Simulation summary

r2SCAN gives an O atom (bonded to 3 In; 2.44 Å from the defect) at interstitial H (charge -1; as a hydroxyl; nearest metals In at 2.6 Å, In at 2.6 Å, In at 2.8 Å, In at 2.9 Å and In at 3.3 Å) in In-Ga-O in the amorphous phase (In:Ga at. ratio 2:1) (remark: not checked against measurements; a learned potential made the glass; metals trap two of the electrons, and in HSE06 such forms are almost never as stable as charge +1; without the cell's charged background, about 0.2 eV higher per unit of positive charge; with the core hole its sign may differ) an initial-state chemical shift of the O 1s binding energy from its mean in the defect-free film of -0.26 eV and an initial-state oxygen 1s core-electron binding energy minus that of the same atom without the defect of -0.04 eV.